Computed values

Crystal  Space group  Theory  Bulk modulus [GPa]
Ni6Sc2P5  No. 139  r²SCAN  176
K3NbO8  No. 121  r²SCAN  38
β-ThNa2F6  -  r²SCAN  58
IrSc2O6  No. 136  r²SCAN  195
Ti2Pt2GaSb  I-42d  r²SCAN  153
Al2ZnCuIr2Zr3  No. 38  r²SCAN  158
ordered In0.25Ga0.75N  No. 8  r²SCAN  177
InPd4Mg3  No. 139  r²SCAN  112
Pt6Pd5Ta  No. 71  r²SCAN  234
FeMgLa2O6  No. 12  r2SCAN+U  150
AuRbH  No. 65  r2SCAN+rVV10  19
CrMoO4  I41md  r2SCAN+U  227
PtIrBaGe2  No. 119  r²SCAN  78
Al6PtBa  No. 123  r²SCAN  79
C6H4AgN5  No. 2  r2SCAN+rVV10  21
Mn2Al13  P-1  r²SCAN  86